We ran LAK on r2SCAN geometries on an O atom (bonded to 2 In and 1 Zn; 2.39 Å from the defect) at interstitial H (charge +1; as a hydroxyl; nearest metals Ga at 2.3 Å, Zn at 2.6 Å, In at 2.6 Å, Zn at 3.1 Å and Zn at 3.4 Å) in amorphous InGaZnO4 of low density (5.24 g/cm³) (remark: such values missed their lab check; a learned potential made the glass) and found that its quadrupole coupling C_Q of ¹⁷O is 1.97 MHz.
We ran r2SCAN+rVV10 on the removal of one surface atom as SiH4(g) on 4H-SiC(0001), with one H on each top Si atom, after adsorbing 12.2 H per nm² (0.98 nm² cell) (remark: not checked against measurements; a rebuilt layer, which a real surface needn't reach; an upper bound; on the hexagonally stacked one of this polytype's two terraces) and found that its removal energy (at the easiest site found, with any ligands taken from the surface) is 2.70 eV.
When H adlayer on the Rh(211) surface (1.07 nm² of surface per periodic cell) is calculated with r2SCAN+rVV10//rev-vdW-DF2 (remark: lies above a mixture of thinner and denser layers in rev-vdW-DF2; the slab's lower magnetic state isn't used), the mean formation energy per adsorbate (15.0 per nm², against H2(g)) is -0.58 eV.
When the reaction Mo(CO)6 → Mo(CO)5* + CO at a full inhibitor layer of trimethoxy(phenyl)silane (bound by SiPh(OMe)3 + H* → SiC8H11O2* + CH4O; 2.1 per nm²), less one molecule per cell, on OH-terminated amorphous SiO2 (4.1 OH nm⁻²) (A = 1.45 nm², P = 10 Pa) is calculated with transition-state theory on HSE06-D3(BJ)//r2SCAN+rVV10 (remark: not checked against measurements; one patch of a glass that a learned potential made; the reference layer relaxed to a lower form; the slab has a lower form; with estimated vibrations), the Arrhenius activation energy of the reaction from the adsorbed state (250 °C) is 1.32 eV, the log10 of the rate constant of the reaction from the adsorbed state in s⁻¹ (250 °C) is -0.4, the log10 of the reverse rate constant in s⁻¹ (250 °C) is 7.3, the log10 of the rate constant of desorption of the gaseous product in s⁻¹ (250 °C) is 13.0 and the log10 of the reaction probability per collision (250 °C) is -9.4.
When the aqueous cleavage of the Si-C bond of Si(OH)3-CH2SiH3 (a cluster model of SiC or SiCO) by HF (1 further explicit water, etchant at 1 mol/L, dissociative path) is calculated with ωB97M-V/SMD//B3LYP-D4 (remark: this method missed its lab check), the gas-phase electronic part of the Gibbs energy barrier at 25 °C is 97.4 kJ/mol, the continuum solvation part of the Gibbs energy barrier at 25 °C is 18.6 kJ/mol, the zero-point part of the Gibbs energy barrier at 25 °C is 3.6 kJ/mol, the thermal enthalpy part of the Gibbs energy barrier at 25 °C is -2.1 kJ/mol and the entropic (-TΔS) part of the Gibbs energy barrier at 25 °C is 47.0 kJ/mol.
We ran DFT-r2SCAN on an O atom (bonded to 2 In and 1 Ga; 3.69 Å from the defect) at interstitial H (charge +1; as a hydroxyl; nearest metals Ga at 2.5 Å, In at 2.6 Å, Zn at 2.7 Å, Ga at 2.9 Å and Ga at 3.3 Å) in amorphous InGaZnO_x (In/Ga/Zn molar ratio 1/3/2) (remark: such values missed their lab check; a learned potential made the glass) and found that its quadrupole coupling C_Q of ¹⁷O is 4.59 MHz and its field-gradient asymmetry η is 0.57.
When the gas-phase reaction CoI3 → CoI2 + I is calculated with a collision-limit estimate on ωB97M(2)//PBE0-D3(BJ) (remark: not checked against measurements; a ground state's spin is unsure; spin-orbit coupling is treated only roughly; the program warned about an electronic state), the log10 of an upper bound on the high-pressure rate constant in s⁻¹ (200 °C) is 6.7, the log10 of an upper bound on the high-pressure rate constant in s⁻¹ (300 °C) is 8.2 and the log10 of an upper bound on the high-pressure rate constant in s⁻¹ (400 °C) is 9.2.
We ran B2GP-PLYP-D3(BJ)//ωB97X-D3(BJ) on gaseous C6F6 (name: hexafluorobenzene) (remark: not checked against measurements) and found that its anion vertical detachment energy is 1.48 eV.
When the reaction Co(acac)* → Co* + acac* on Co(0001) (acac: acetylacetonate) is calculated with harmonic transition-state theory on optB88-vdW//rev-vdW-DF2 (remark: the same calculation in rev-vdW-DF2 missed its lab check on barriers; the saddle has no imaginary mode on a rigid slab), the log10 of the forward rate constant in s⁻¹ (200 °C) is 6.4, the log10 of the forward rate constant in s⁻¹ (300 °C) is 7.4, the log10 of the forward rate constant in s⁻¹ (400 °C) is 8.1 and the log10 of the backward rate constant in s⁻¹ (300 °C, per site at unit coverages) is 8.8.
We ran HSE06 on r2SCAN geometries on an In atom (neighbours O at 2.11, 2.15, 2.16, 2.16 and 2.26 Å; nearest metal Zn at 3.06 Å; 4.22 Å from the defect) at interstitial H (charge 0; as H on metal; nearest metals Zn at 1.8 Å, Zn at 1.8 Å, Zn at 2.4 Å, Zn at 3.0 Å and Zn at 3.1 Å) in amorphous indium-zinc oxide (1:3 In:Zn) (remark: a learned potential made the glass; the structure isn't a minimum in HSE06; this method's Ga and In couplings were 30 to 70% too small in two measured radicals; the isotropic part lacks core polarization; this form is never the stable one in HSE06) and found that its isotropic ¹¹⁵In hyperfine coupling is -51.2 MHz, its principal ¹¹⁵In hyperfine value (smallest in size) is -48.1 MHz, its principal ¹¹⁵In hyperfine value (middle in size) is -52.6 MHz and its principal ¹¹⁵In hyperfine value (largest in size) is -52.9 MHz.
We ran PBEsol on rescaled r2SCAN geometries on a suspended (111)-oriented film, 3.01 nm in thickness, of RhAl (Pm-3m, #221) (35 atomic planes, top and bottom surfaces terminated by aluminum) and found that its density of states at the Fermi level is 0.237 states/(eV atom).
When gaseous Ti(NMe2)(OH)⁻ (anion of: (dimethylamido)(hydroxo)titanium) is calculated with ωB97M-V//ωB97X-D3(BJ), the ground-state spin multiplicity is 2.
We ran ωB97M-V//r2SCAN+rVV10 on the reaction O-H* + AlMe2(OiPr) → O-AlMe(OiPr)* + CH4 (AlMe2(OiPr) = isopropoxodimethylaluminium) at a full inhibitor layer of acetylacetone (enol) (bound by Hacac + OH* → C5H7O2* + H2O; 3.6 per nm²) on OH-terminated amorphous Al2O3 (7.2 OH nm⁻²) (cell footprint 1.11 nm²) (remark: not checked against measurements; one patch of a glass that a learned potential made; the slab has a lower form) and found that its transition-state energy (relative to the separated reactants) is 0.01 eV, its activation barrier (from the adsorbed state) is 1.67 eV, its shift of the transition-state energy by the inhibitor (inhibited less uninhibited surface, each at its best site) is 1.74 eV, its reaction energy (from the separated reactants to the adsorbed products) is -2.02 eV and its reaction energy (from the separated reactants to the separated products) is -1.91 eV.
We ran DFT-r2SCAN on an In atom (bonded to 5 O; to 6 O without the defect; 2.58 Å from the defect) at an O vacancy holding two H (charge +2; as one H on metal and a hydroxyl; the missing O was bonded to 4 In; nearest metals In at 2.1 Å, In at 2.5 Å, In at 2.8 Å, In at 2.9 Å and In at 3.5 Å) in In2O3 with an amorphous structure (remark: such values missed their lab check, which had only other elements; a learned potential made the glass) and found that its quadrupole coupling C_Q of ¹¹⁵In is 117 MHz and its field-gradient asymmetry η is 0.85.
When H2S on Si(111) terminated by one H atom per surface Si atom (molecularly adsorbed at 0.87 per nm²) is calculated with ωB97M-V//r2SCAN+rVV10 (remark: not checked against measurements), the adsorption energy (negative if bound) is -0.14 eV.
When the O_N-H_i complex in AlN (charge +1, spin 1/2, about Cs symmetry, nucleus: N with 4 Al at 1.87 to 1.90 Å, 2.33 Å from the atom with the most spin, mean of 2 alike) is calculated with DFT-HSE06 (remark: this charge is never the stable one), the isotropic ¹⁴N hyperfine coupling a is 8.57 MHz, the axial ¹⁴N hyperfine coupling b (A∥ = a + 2b) is 3.43 MHz, the quadrupole coupling eQVzz/h of ¹⁴N is 0.21 MHz, the field-gradient asymmetry η is 0.17, the net spin on the atom (in its Voronoi cell) is 0.061 electrons and the net s spin on the atom (in its PAW sphere) is 0.004 electrons.